First-principles data

amorphous In-Zn oxide (In:Zn = 1:1), O atom (bonded to 1 In and 3 Zn; 2.55 Å from the defect) at interstitial H (charge -1; as a hydroxyl; nearest metals In at 2.2 Å, Zn at 2.3 Å, Zn at 2.3 Å, Zn at 2.5 Å and Zn at 2.8 Å) by HSE06 on r2SCAN geometries (remark: such values missed their lab check; a learned potential made the glass; it may ionize in a larger cell; metals trap two of the electrons, and in HSE06 such forms are almost never as stable as charge +1) -> quadrupole coupling C_Q of ¹⁷O 2.17 MHz
MgZnSe₂ (space group P4̄m2), point defect Hf_{Mg}, ordered structure, atoms exchanged with the bulk elements by rev-vdW-DF2 with HSE06 band edges (remark: not checked against measurements) -> formation energy with Fermi level in mid gap 1.15 eV, most stable charge with Fermi level in mid gap 2 e
isolated Au adatom on Ru(0001) under 3% biaxial tensile strain by r2SCAN+rVV10 (remark: this method missed its lab check on metal adatoms) -> adsorption energy from the free atom (negative if bound) -3.827 eV
distorted cubic TaN(100) without adsorbates, surface Ta atom (bonded to 5 N, and to N of the adsorbate; 0.3 Å below the adsorbate-free surface's top heavy atom; Ta-N 2.21 to 2.48 Å, Ta-adsorbate N 1.99 Å; one of 2 alike) beside reacted W(NtBu)2(NMe2)2 (split into C10H24N3W (on N and Ta) and C2H6N (on Ta)), adsorbed at an areal density of 0.65/nm² by RPBE ΔSCF on r2SCAN+rVV10 geometries (remark: its lab check passed, but had no case like this; the thin slab distorts; the surface is metastable, as it has a lower form; the slab is probably too thin, so it may be 0.4 eV off; its calibration, in a metal, may not carry over; other products may be lower) -> core-level Ta 4f7/2 binding energy (from the Fermi level, calibrated to one measured line) 23.96 eV
4H-carborundum (space group P6₃mc), point defect W_{Si}, 4H phase, silicon k position, net charge +2 on the defect by PBEsol (partly with r2SCAN force constants) + T-matrix (remark: not checked against measurements; the defect's scattering is probably a little low; a charged defect's resonance can depend on the cell's size; from a small supercell, whose images affect the defect strongly) -> lowest resonant phonon-scattering frequency (sharp or broad, from the scattering phase shifts) 3.5 THz
single W adatom on the Ta(110) surface alloy with 25 at.% Ga in the outermost layer by r2SCAN+rVV10 (remark: the added element's arrangement is assumed) -> distance to the nearest Ga atom (at the easiest hop's saddle) 2.41 Å, height above the clean surface's outermost atom (at the easiest hop's saddle) 1.16 Å, Bader charge (at the easiest hop's saddle) -0.50 e, magnitude of its Hirshfeld spin moment (at the easiest hop's saddle) 0.00 μB
encounter complex of the gas-phase oxidative addition Rh(Me-amd)(CO) + H₂S -> RhH(Me-amd)(SH)(CO), singlet; Me-amd: N,N'-dimethylacetamidinate by PBE0-D3(BJ)//ωB97X-D3(BJ) (remark: not checked against measurements) -> enthalpy at 298 K relative to the separated reactants -130.1 kJ/mol
gaseous SiMe3(iBu), name: isobutyltrimethylsilane by binary-encounter-Bethe (BEB) theory on G0W0 levels//ωB97X-D3(BJ) (remark: not checked against measurements) -> total electron-impact ionization cross section at 100 eV 24.2 Å², total electron-impact ionization cross section at 200 eV 18.8 Å², total electron-impact ionization cross section at 500 eV 10.8 Å², total electron-impact ionization cross section at 1000 eV 6.49 Å²
Al₄Sb₃As (space group P4̄3m), point defect Ru_{Al}, alloy with ordered site occupancies by DD-RSH-CAM (remark: a charge may not be stable) -> lowest stable charge -2 e
AlAs (aluminium arsenide) (space group F4̄3m), substitutional Mn on the Al site at the Al core of the undissociated 60° dislocation, Burgers vector 1/2⟨110⟩, line along ⟨110⟩, glide plane (111), core structure: glide set, with a 5/7 ring and a single period, one defect per 16.1 Å of line by HSE06 on r2SCAN geometries (remark: the same calculation in r2SCAN missed its lab check in Si) -> binding energy to the dislocation (positive if they attract, charge 0) 1.34 eV
a-HfF₄, ligand transfer F* + SiHCl(CH3)2 → H* + SiFCl(CH3)2, which hands H to a top Hf atom (originally bonded to 6 F), 1.39 nm² supercell by r2SCAN+rVV10 (remark: one site of one small amorphous model) -> Bader charge of the reacting F atom at the transition state -0.81 e, Bader charge of the reacting Hf atom at the transition state 2.82 e, Bader charge of the reacting Si atom at the transition state 2.96 e, Bader charge of the reacting H atom at the transition state -0.64 e
HfO₂ + 12.5 at.% Y (cation basis), orthorhombic Pbca, antipolar, with 3.12% of O sites empty to balance the dopant charge, polar-phase (111) in-plane lattice, ε∥ = +2%, this phase in its lowest-energy epitaxial orientation, single quasirandom Hf₂₈Y₄O₆₂ supercell by r²SCAN (remark: not checked against measurements) -> shortest edge of the pseudocubic cell 5.105 Å, middle edge of the pseudocubic cell 5.163 Å, longest edge of the pseudocubic cell 5.271 Å
gas-phase ion-pair formation e⁻ + ReO(NMe2) → ReO⁻ + NMe2⁺ (rearranged) + e⁻ by r2SCAN-D4//ωB97X-D3(BJ) (remark: not checked against measurements) -> thermochemical threshold energy at 0 K 8.49 eV
baddeleyite-type hafnium dioxide, nearest-neighbor Sn_{Hf}–Y_{Hf} pair, charge 0, spin 1/2, about C1 symmetry, nucleus: Hf with 7 O at 2.00 to 2.32 Å, 2.16 Å from the atom with the most spin by DD-PBE0 on HSE06 geometries (remark: the isotropic part lacks core polarization) -> isotropic ¹⁷⁷Hf hyperfine coupling a -23.6 MHz, axial ¹⁷⁷Hf hyperfine coupling b (A∥ = a + 2b) 1.04 MHz
Ni₃Si (trinickel silicide) (space group Pm3̄m), Ruᵢ diffusion by PBEsol on r2SCAN geometries (remark: not checked against measurements; a lower path may be missing) -> migration barrier (within the (001) plane) 1.17 eV, upper bound on the migration barrier (in all three dimensions) 1.46 eV, solution energy at the highest saddle (against bulk Ru) 5.64 eV, migration barrier as a true interstitial, never resting on a host atom's site 1.32 eV
β-trisilicon tetranitride, point defect Hg_{Si}, charge -1, spin 1/2, about Cs symmetry, nucleus: Si with 4 N at 1.66 to 1.75 Å, 4.17 Å from the atom with the most spin, mean of 2 alike by HSE06 (remark: the isotropic part lacks core polarization) -> principal ²⁹Si hyperfine value (smallest in size) 1.60 MHz, principal ²⁹Si hyperfine value (middle in size) 3.26 MHz, principal ²⁹Si hyperfine value (largest in size) 3.58 MHz